Calculated properties

Calculations on Al₃BP₄ (P4̄m2) (same cell size and shape as Ga₃BP₄) with DFT-HSE06 yield a theoretical min. direct gap of 1.684 eV.

With DFT-PBEsol, we obtain for Pd₃Ir₃GeSi₂ (P6̄) (same cell size and shape as Pd₃Ni₃GeSi₂) a theoretical bandgap energy of 0.00 eV.

With WC, we obtain for W₄TiN₅ (P6̄m2) an electronic density of states near the Fermi level (within about 0.2 eV) of 0.385 states/eV per atom.

Calculations on TaWN₂ (Pmc2₁) with DFT-PBEsol yield a theoretical bandgap energy of 0.00 eV.

Calculations on InBP₂ (R3m) with DFT-PBEsol yield an electronic density of states near the Fermi level (within about 0.2 eV) of 0.102 states/eV per atom, a polycrystalline shear modulus in the Voigt-Reuss-Hill approximation of 42.71 GPa, a VRH Young's modulus of 110.0 GPa, a C11 of 119.8 GPa, a C12 of 48.12 GPa and a C13 of 60.64 GPa.

With DFT-HSE06, we obtain for LiNiH₃ (Pm3̄m) (remark: without LO-TO splitting) an ω_max(Γ) of 1717 cm^-1.

Calculations on CaMg₂NBi (P4/mmm) with DFT (LDA) yield an enthalpy of formation of -0.88 eV/atom.

Calculations on Cd₄Hg₂S₃TeSe₂ (Cm) (under biaxial strain of -2.4% in the (001) plane) with Stillinger-Weber (force field) yield a lowest zone-centre optic mode frequency (negative when imaginary) of 52.39 cm^-1.

With DFT-r2SCAN, we obtain for GaB₄P₄Sb (I4̄) (remark: without LO-TO splitting) an ω_max(Γ) of 734 cm^-1.

Calculations on BeZn3S2Te2 (Amm2) with DFT-r2SCAN yield a cell volume per atom of 22.4 Å^3/atom.

With PET-OMAD-S (machine-learned potential), we obtain for CdHg₃Se₂STe (Cm) a cell volume per atom of 29.1 Å^3/atom.

Calculations on LaYV₂O₈ (I4̄m2) (pressure: 6 GPa) with r²SCAN+SOC yield a theoretical bandgap energy of 3.38 eV.